## rutile MgF2 [P42/mnm], holes
HSE06+SOC results
maximum PF/τ at 300 K: 6.7 ×10¹⁰ W/(m K² s)
maximum PF/τ at 600 K: 19 ×10¹⁰ W/(m K² s)
maximum PF/τ at 900 K: 33 ×10¹⁰ W/(m K² s)

## HfZrO4 (HZO) [I41/a, #88]
r2SCAN results
computed energy band gap: 4.9 eV

## BeHgS2 [Pna21, #33]
r2SCAN results
phonon contribution to the Helmholtz free energy (T = 50 K): 48 meV/atom
phonon contribution to the Helmholtz free energy (T = 100 K): 44 meV/atom
phonon contribution to the Helmholtz free energy (T = 200 K): 27 meV/atom
phonon contribution to the Helmholtz free energy (T = 298 K): 2 meV/atom
phonon contribution to the Helmholtz free energy (T = 600 K): -115 meV/atom
phonon contribution to the Helmholtz free energy (T = 1000 K): -327 meV/atom

## Ga4MnZnS8 [P-4, #81], at 600 K
r2SCAN results
median mean free path of heat-carrying phonons: 65 nm
median v_g (heat carriers): 2.7 km/s
median relaxation time τ of the heat carriers: 22 ps

## PoO2 (polonium dioxide) [Fm-3m, #225]
r2SCAN results
remark: without LO-TO splitting
highest optical phonon frequency at Γ: 465 1/cm

## InCuGeS4 [I-4, #82]
r2SCAN results
remark: signs depend on the cell's orientation
electronic contribution to the electro-optic coefficient r51: -3.67 pm/V
electronic contribution to the electro-optic coefficient r13: -3.73 pm/V
electronic contribution to the electro-optic coefficient r41: -1.84 pm/V
electronic contribution to the electro-optic coefficient r63: -1.87 pm/V

## InNaSe2 [R-3m, #166]
HSE06 results
clamped-ion dielectric permittivity ε(∞): 6.39
refractive index: 2.53
n_max − n_min: 0.390
electronic zero-frequency reflectivity R(0): 0.187
electronic part of the polarisability (α_el): 14.8 Å³ per formula unit

## Ga4Sr [I4/mmm, #139]
r2SCAN results
resistivity ρ at 300 K: 19 micro-ohm cm

## SrLiBS3 [Pnma, #62], conduction-band electrons
r2SCAN+SOC results
600 K Seebeck coefficient when doped to 1e+18 carriers per cubic centimeter: -616 μV K⁻¹
600 K Seebeck coefficient when doped to 1e+19 carriers per cubic centimeter: -418 μV K⁻¹
600 K Seebeck coefficient when doped to 1e+20 carriers per cubic centimeter: -230 μV K⁻¹
600 K Seebeck coefficient when doped to 1e+21 carriers per cubic centimeter: -92 μV K⁻¹

## ZnHg2S3 [P3m1, #156]
r2SCAN results
C11: 87.0 GPa
C12: 46.6 GPa
C13: 47.8 GPa
C33: 114 GPa
C44: 16.2 GPa
C14: -7.5 GPa

## Bi12FeO20 [I222]
r2SCAN+U and HSE06 results
low-frequency dielectric constant: 50

## SrCuSb [P63/mmc], at 300 K
r2SCAN+rVV10 results
lattice contribution to the thermal conductivity: 5.2 W/(m K)
κ_lat without phonon-isotope scattering: 5.2 W/(m K)
κ_L at 100 nm grain size: 3.6 W/(m K)
phonon thermal diffusivity: 3.3 mm²/s
isochoric volumetric heat capacity: 1.57 MJ/(m³ K)
anharmonic linewidth/frequency (heat-capacity-weighted, %): 1.0